DFT results

Q: What does r²SCAN on HSE06 geometries give for the (Cl_O + Mg_Zr) complex in monoclinic zirconium oxide (charge 0, spin 1/2, on the O site with 3 Zr at a mean 2.09 Å, about C1 symmetry, nucleus: Cl with 1 Mg at 2.34 Å, 3 Zr at 2.49 to 3.26 Å and 1 O at 2.50 Å, part of the defect, 2.5 Å from the atom with the most spin) (remark: this charge is never the stable one)?
A: The ³⁵Cl quadrupole coupling constant is -16.1 MHz and the spin density integrated over the atom's Voronoi cell is 0.112 electrons.

Q: What does PBEsol on HSE06 geometries give for the (Cl_O + Zr_Al) complex in corundum (aluminium oxide) (charge +1, spin 1/2, about C1 symmetry, nucleus: Cl with 3 Al at 2.13 to 2.27 Å and 1 Zr at 2.39 Å, part of the defect, 2.39 Å from the atom with the most spin)?
A: The ³⁵Cl quadrupole coupling constant is 14.4 MHz and the spin density integrated over the atom's Voronoi cell is 0.056 electrons.